Q: What does r2SCAN+rVV10 give for the reaction 2 PC6H6O3* → PC6H6O2* + PC6H5O3* + HO* at a full inhibitor layer of phenylphosphonic acid (bound by PhPO3H2 → PC6H6O3* + ½ H2; 4.5 per nm²) on bare TiN(100) (1.78 nm² cell) (remark: other bonds change too)?
A: The d$_{TS}$(P–O) of the bond cleaved in the reaction is 2.15 Å, the minimum possible magnitude of the transition state's imaginary frequency is 284 cm⁻¹ and the zero-point energy change from the reactant state to the transition state is -0.10 eV.